Calculated properties

Q: What does r2SCAN give for a Ga atom (bonded to 4 O at 1.84 to 1.88 Å) (the higher in coupling of 2 such) in amorphous indium gallium oxide with an atomic In:Ga ratio of 1:2 (quenched, defect-free, sample ID 8) (remark: such values missed their lab check; a learned potential made the glass)?
A: The ⁷¹Ga NMR quadrupolar coupling parameter C_Q is 7.3 MHz and the quadrupolar asymmetry parameter ηQ is 0.48.

Task: estimate the HSE06 on r2SCAN geometries result for a Ga atom (bonded to 4 O; to 5 O without the defect; 2.28 Å from the defect) at an O vacancy holding one H (charge +1; as H on metal; the missing O was bonded to 3 Ga; nearest metals Ga at 1.7 Å, Ga at 2.3 Å, Ga at 2.5 Å, Ga at 2.9 Å and Ga at 3.3 Å) in amorphous Ga-Zn oxide (Ga:Zn = 5:1) (remark: such values missed their lab check; a learned potential made the glass).
Answer: ⁷¹Ga NMR quadrupolar coupling parameter C_Q 26.1 MHz

Q: What does HSE06 on r2SCAN geometries give for a Ga atom (bonded to 6 O; 2.58 Å from the defect) at interstitial H (charge -1; as a hydroxyl; nearest metals Ga at 2.3 Å, Ga at 2.6 Å, In at 2.7 Å, Ga at 2.8 Å and Ga at 3.1 Å) in amorphous In-Ga oxide (In:Ga = 1:5) (remark: such values missed their lab check; a learned potential made the glass; metals trap two of the electrons, and in HSE06 such forms are almost never as stable as charge +1)?
A: The ⁷¹Ga NMR quadrupolar coupling parameter C_Q is -6.6 MHz.

Q: What does HSE06 on r2SCAN geometries give for a Ga atom (bonded to 4 O; 3.89 Å from the defect) at interstitial H (charge -1; as H on metal; nearest metals Zn at 1.6 Å, Zn at 1.7 Å, Ga at 3.2 Å, Ga at 3.2 Å and Ga at 3.5 Å) in amorphous gallium zinc oxide with an atomic Ga:Zn ratio of 1:1 (remark: such values missed their lab check; a learned potential made the glass; usually not the lowest form at this charge; includes a lasting rearrangement of the glass)?
A: The ⁷¹Ga NMR quadrupolar coupling parameter C_Q is 16.3 MHz.

Q: What does r2SCAN give for a Ga atom (bonded to 5 O; 3.72 Å from the defect) at an O vacancy holding one H (charge -1; as H on metal; the missing O was bonded to 1 In and 2 Zn; nearest metals Zn at 1.7 Å, Zn at 1.9 Å, In at 2.3 Å, Ga at 3.3 Å and Ga at 3.7 Å) in amorphous In-Ga-Zn oxide (In:Ga:Zn = 1:2:1) (remark: such values missed their lab check; a learned potential made the glass; metals trap two of the electrons, and in HSE06 such forms are almost never as stable as charge +1)?
A: The ⁷¹Ga NMR quadrupolar coupling parameter C_Q is 10.3 MHz and the quadrupolar asymmetry parameter ηQ is 0.52.

Q: What does r2SCAN give for a Ga atom (bonded to 5 O at 1.82 to 2.18 Å) in amorphous Ga2O3 (a-Ga2O3) (quenched, defect-free, sample ID 7) (remark: such values missed their lab check; a learned potential made the glass)?
A: The ⁷¹Ga NMR quadrupolar coupling parameter C_Q is -20.7 MHz and the quadrupolar asymmetry parameter ηQ is 0.62.

Q: What does r2SCAN give for a Ga atom (bonded to 4 O; 3.48 Å from the defect) at an O vacancy (charge 0; the missing O was bonded to 4 In; nearest metals In at 1.7 Å, In at 1.9 Å, In at 2.3 Å, In at 2.4 Å and Ga at 3.5 Å) in amorphous indium gallium oxide with an atomic In:Ga ratio of 2:1 (remark: such values missed their lab check; a learned potential made the glass; it may ionize in a larger cell; the sign means little, as η is near 1)?
A: The ⁷¹Ga NMR quadrupolar coupling parameter C_Q is -19.1 MHz and the quadrupolar asymmetry parameter ηQ is 0.95.

Q: What does LAK on r2SCAN geometries give for a Ga atom (bonded to 5 O; 3.87 Å from the defect) at interstitial H (charge -1; as a hydroxyl; nearest metals Zn at 2.4 Å, Zn at 2.4 Å, Ga at 2.8 Å, In at 2.9 Å and Ga at 3.0 Å) in amorphous In-Ga-Zn oxide (In:Ga:Zn = 2:1:1) (remark: such values missed their lab check; a learned potential made the glass; it may ionize in a larger cell; metals trap two of the electrons, and in HSE06 such forms are almost never as stable as charge +1)?
A: The ⁷¹Ga NMR quadrupolar coupling parameter C_Q is 22.4 MHz.

Task: estimate the r2SCAN result for a Ga atom (bonded to 4 O; 3.15 Å from the defect) at an O vacancy with one H 4.2 Å away (charge -1; as H on metal; the missing O was bonded to 2 In and 2 Ga; the metals nearest to the vacant site are In at 1.6 Å, Zn at 1.8 Å, Ga at 1.9 Å, Ga at 3.1 Å and Ga at 3.6 Å) in In-Ga-Zn oxide (amorphous, 2:3:1 metal atomic ratio) (remark: such values missed their lab check; a learned potential made the glass; it may ionize in a larger cell; metals trap two of the electrons, and in HSE06 such forms are almost never as stable as charge +1).
Answer: ⁷¹Ga NMR quadrupolar coupling parameter C_Q -22.3 MHz and quadrupolar asymmetry parameter ηQ 0.43

Q: What does r2SCAN give for a Ga atom (bonded to 4 O; 3.60 Å from the defect) at an O vacancy with one H 2.3 Å away (charge -1; as H on metal; the missing O was bonded to 2 Ga and 1 Zn; the metals nearest to the vacant site are Ga at 1.6 Å, Ga at 1.8 Å, Zn at 2.5 Å, Zn at 2.9 Å and Zn at 3.3 Å) in amorphous gallium zinc oxide with an atomic Ga:Zn ratio of 1:5 (remark: such values missed their lab check; a learned potential made the glass; metals trap two of the electrons, and in HSE06 such forms are almost never as stable as charge +1)?
A: The ⁷¹Ga NMR quadrupolar coupling parameter C_Q is -15.4 MHz and the quadrupolar asymmetry parameter ηQ is 0.45.

Task: estimate the r2SCAN result for a Ga atom (bonded to 4 O; 3.57 Å from the defect) at an O vacancy (charge 0; the missing O was bonded to 3 Ga; nearest metals Ga at 1.5 Å, Ga at 1.6 Å, Ga at 2.6 Å, Ga at 3.5 Å and Zn at 3.5 Å) in In-Ga-Zn oxide (amorphous, 1:4:1 metal atomic ratio) (remark: such values missed their lab check; a learned potential made the glass; the sign means little, as η is near 1).
Answer: ⁷¹Ga NMR quadrupolar coupling parameter C_Q -13.2 MHz and quadrupolar asymmetry parameter ηQ 0.97

Q: What does HSE06 on r2SCAN geometries give for a Ga atom (bonded to 4 O; 2.52 Å from the defect) at an O vacancy (charge +2; the missing O was bonded to 2 Ga and 1 Zn; nearest metals Ga at 2.3 Å, Ga at 2.5 Å, Ga at 2.6 Å, Zn at 3.1 Å and Ga at 3.4 Å) in amorphous gallium zinc oxide with an atomic Ga:Zn ratio of 2:1 (remark: such values missed their lab check; a learned potential made the glass)?
A: The ⁷¹Ga NMR quadrupolar coupling parameter C_Q is -11.7 MHz.